Task: estimate the r2SCAN, from the Fermi surface result for the technetium arsenide TcAs (P-62c).
Answer: directionally averaged Drude plasma energy 1.90 eV

Q: What does HSE06 give for beta-Y2Si2O7 (C2/m)?
A: The theoretical lowest direct bandgap is 6.59 eV.

Task: estimate the HSE06 result for InSnO3F (Amm2).
Answer: theoretical energy band gap 2.82 eV

Q: What does r2SCAN+rVV10 give for the strontium tin arsenide SrSn2As2 (P-3m1)?
A: The enthalpy of formation is -0.61 eV per atom.